First-principles data

cubic Ta6GaPb [No. 200] was studied in LDA (VWN), where its calculated band gap equals 0.00 eV.
Cd4SSeTe2 [P3m1] was studied in DFT (PBEsol) (remark: doubtful: the gap is so narrow that the bands may be crossed or inverted), where its calculated band gap equals 0.09 eV.